Calculated properties

With r²SCAN, we obtain for a dilute Ca solute in Ti4GeSi3 (space group P21/m) a heat of solution of Ca of 0.80 eV, a heat of solution of Ca at saturation of 2.48 eV and a change of volume by one atom of Ca of 12.4 Å³.